First-principles data

crystal, system, functional, remark, "permeation activation energy EP (maximum along the most favorable pathway through the glass, measured from the free gas) [eV]", "percolation barrier for diffusion through the glass, measured from the deepest site [eV]"
Si32P4O74 supercell representing PSG with Si/P = 8, "one HCl molecule, in the ring of 8 Si and 8 O forming one cell's limiting constriction, whose centre lies 2.17 Å from the nearest atom of the undistorted network, shortest contact 2.29 Å for H···O", rev-vdW-DF2 on r2SCAN+rVV10 geometries, "not checked against measurements; the glass is a bond-switching model; for the intact gas, which may also react with the glass", 1.23, 1.67